1. MgZnSc4Se8 (space group F-43m): SCAN (remark: doubtful: it includes the strain energy of another functional's geometry) energy relative to the composition-weighted average of MgSc2Se4 and ZnSc2Se4 in their I41/amd forms 1.981 meV atom⁻¹